Simulation summary

At the DFT-PBEsol level, SrH2SnO2BrCl (#8) shows an enthalpy of formation of -1.65 eV per atom.
At the rMS-RPBEl level, Sn2In2AuSb (#166) shows an enthalpy of formation of -0.05 eV per atom.
According to PET-MAD-S 1.6 (machine-learned potential), Rb2KAt3 (P-3m1) has an enthalpy of formation of -1.56 eV per atom.
According to DFT (LDA), Re3S3Se2Te (#8) has an enthalpy of formation of -0.29 eV per atom.